First-principles data

[PBE0@PBE] Li3Zn2SbO6(010) surface [C2/m, no. 12], thickness t = 9.2 Å: ionization energy = 7.53 eV
[PBE+D3(BJ)] monoclinic NaOH(010) surface, thickness t = 5.1 Å: ionization energy = 4.24 eV